PBEsol ΔSCF on r²SCAN+rVV10 geometries predicts that a surface Y atom (bonded to 5 O, and to S of the adsorbate; 1.5 Å below the adsorbate-free surface's top heavy atom; one of 3 alike) beside the adsorbed product of the step OH* + EtSH → SEt* + H2O on hydroxyl-terminated bixbyite Y$_2$O$_3$(111) with 3.1 bridging OH groups per square nanometer (0.52 nm⁻² coverage) (remark: its lab check passed, but had no case like this; its calibration, in a metal, may not carry over; the product may have lower forms; less sure for a transition metal in a compound) has an Y 3d5/2 BE (vs. E$_{vac}$ of the adsorbate-free surface, one-point calibration to experiment) of 160.06 eV.